Formula & Symmetry & Functional & E_form [eV per atom] \\
\hline
tetragonal Hf-Nb-Pd compound HfNb₂Pd₉ & I4/mmm & r²SCAN & -0.57 \\
RaAuF6 & P-1 & r²SCAN & -2.29 \\
orthorhombic Ga₂Te₂S & Imm2 & r2SCAN+rVV10 & -0.50 \\
rhombohedral actinium neptunium oxide (Ac₆NpO₁₂) & R3̄ & r²SCAN & -3.62 \\
hexagonal Y-Ru-Zn compound Y₁₀RuZn₃ & P6₃/mmc & r²SCAN & -0.25 \\
orthorhombic Mn₂Co₂GeSi & Pmc2₁ & r²SCAN & -0.34 \\
CoBe3 & I4/mmm & r²SCAN & -0.22 \\
tetragonal Pt-Mn-Al compound Pt₂MnAl & I4/mmm & r²SCAN & -0.88 \\
Cs2TlRuOF5 & I4mm & r²SCAN & -2.29 \\
monoclinic Cs₂Rb₂Sb₂O₅ & Cm & r2SCAN+rVV10 & -1.69 \\
cubic cesium thallium manganese bromide (Cs₄TlMn₃Br₁₂) & Im3̄m & r2SCAN+U+rVV10 & -1.52 \\
tetragonal Sc-Co-Rh compound Sc₅Co₄Rh & P4/mmm & r²SCAN & -0.45 \\
monoclinic calcium aluminum iodide (CaAl₂I₈) & C2/m & r2SCAN+rVV10 & -1.04 \\
monoclinic P₂Se₇ & P2₁/c & r2SCAN+rVV10 & -0.04 \\
HfFe4Zn & F-43m & r²SCAN & -0.06 \\
rhombohedral Ca-Pd-Ag compound Ca₃Pd₈Ag & R3m & r²SCAN & -0.57 \\